monoclinic Li1 N4 Ti1 V1 Zn1(010) surface (Pc, no. 7) was studied in r2SCAN meta-GGA, where its surface formation energy equals 1.50 J/m^2.